{"formula": "Na + Cu system (two neutral atoms in free space)", "case": "lowest-energy spin-unrestricted solution found", "xc": "scalar-relativistic r²SCAN", "net number of unpaired electrons at 1.3 Å": 0.00, "net number of unpaired electrons at 1.4 Å": 0.00, "net number of unpaired electrons at 1.5 Å": 0.00, "net number of unpaired electrons at 1.6 Å": 0.00, "net number of unpaired electrons at 1.8 Å": 0.00, "net number of unpaired electrons at 2 Å": 0.00}